Calculations on Rh<sub>3</sub>Ni<sub>5</sub> (No. 119) with rMS-RPBEl (remark: doubtful: it includes the strain energy of another functional's geometry) yield a formation energy from the elements of 0.0 eV/atom.
Calculations on P<sub>2</sub>TeO<sub>8</sub> (No. 12) with r2SCAN+D3(BJ) yield a formation energy from the elements of -1.5 eV/atom.